Simulation summary

According to r2SCAN, Hf2ON2 (space group P1) has an elastic stiffness constant C$_{24}$ of -0.6 GPa, an elastic stiffness constant C$_{25}$ of 1.5 GPa, an elastic stiffness constant C$_{26}$ of -7.3 GPa, an elastic stiffness constant C$_{34}$ of -1.0 GPa, an elastic stiffness constant C$_{35}$ of -0.4 GPa and an elastic stiffness constant C$_{36}$ of 4.5 GPa.
At the r2SCAN level, tetragonal Cu$_{3}$F$_{12}$NaRb$_{4}$ (space group I4/mmm, no. 139) shows a formation energy relative to the convex hull of 0.0 meV/atom, an E$_{coh}$ of 3.81 eV per atom and a ρ of 4.61 g cm⁻³.